First-principles data

| crystal | symmetry | system | theory | remark | work function [eV] |
|---|---|---|---|---|---|
| Y2HfGa2 intermetallic | - | (100) slab, ≈14-Å-thick layer with the outermost Ga substituted by Al, indices in the ordered crystal's lattice basis | HSE03 | - | 3.35 |
| Cu2HgGeS2Se2 | Fmm2 | (110) surface, 11.2 Å film | GGA-PBEsol | - | 5.21 |
| Ti2Co | I4/mcm | (100) surface, 5.8 Å film | GGA-PBEsol | - | 3.24 |
| tetragonal Sr2Ag2In intermetallic | P4/mbm | (101) slab, slab thickness = 9.4 Å | HSE | - | 2.69 |
| tetragonal tantalum tungsten silicide (TaWSi4) | P4/mmm | (101) slab, slab thickness = 12.0 Å | SOGGA | - | 4.99 |
| rhombohedral TaW2Mo2 intermetallic | R-3m | (10-11) slab, slab thickness = 11.2 Å | r²SCAN | - | 3.72 |
| tetragonal MgGa2SiAs4(100) surface | I-42m | slab thickness = 11.5 Å | r²SCAN | - | 4.37 |
| Sr2Ca2Mg | I4/mmm | (100) surface, 4.2 Å film | GGA-PBEsol | - | 2.82 |
| trigonal Cu4Zn3Al2 intermetallic | P-3m1 | (10-10) slab, slab thickness = 7.2 Å | GGA-PBEsol | doubtful: the cells may differ in a second way, such as a distortion that only some of them made, so their differences needn't come from the stated change | 4.43 |
| tetragonal Ti2CoPd intermetallic | P4/mmm | (110) slab, slab thickness = 4.0 Å | GGA-PBEsol | - | 4.12 |
| tetragonal YRhAu2 intermetallic | I4/mmm | (100) slab, slab thickness = 4.0 Å | mTASK | - | 3.01 |
| ZrNiAl-type LaPdSn(10-10) surface | - | slab thickness = 13.1 Å | r2SCAN+SOC | - | 2.70 |
| cubic VCr intermetallic | Fd-3m | (111) slab, slab thickness = 16.6 Å | MS-B86bl | - | 3.95 |
| titanium monofluoride | - | 2D slab | r2SCAN+SOC | - | 4.06 |
| IrPtSn4 | P4/mmm | (101) surface, 14.8 Å film | HSEsol | - | 4.41 |
| copper vanadium sulfide (Cu2VS4) | - | Cl substituting for S in a sheet, substituted fraction x = 1/16 | HSE | - | 6.20 |